First-principles data

## non-crystalline HfO2 with 6.7 surface OH groups per square nanometer, inhibitor layer of ethanol (bound by EtOH + OH* → C2H5O* + H2O), 1.19 nm² slab cell, inhibitor loading 0.8 molecules/nm²
r2SCAN+rVV10 results
remark: one patch of a glass that a learned potential made
mean d(O-Hf) of the bonds to the surface: 2.02 angstrom
mean Bader (QTAIM) charge of a molecule's largest adsorbed fragment: -0.69 e
change in cell dipole moment relative to the uninhibited surface, positive with the positive end outward: -0.01 e Å